Simulation summary

Formula, Space group, Theory, Result
Cd3 Se4 Zn1, "R3m, rhombohedral", GW (G0W0@r²SCAN), computed smallest direct gap 1.610 eV
Ti4Pt5Pd, P4/mmm, r²SCAN+SOC, volume 15.2 Å³/atom
Mo1 N2 Nb1, "P-3m1, trigonal", r²SCAN, density of states within about 0.2 eV of the Fermi level 0.398 states/eV per atom; mean Fermi velocity 6.058 10⁵ m/s
Ag1 Co1 Cu1 Ru1, "Pmm2, orthorhombic", PBEsol, volume 13.1 Å³/atom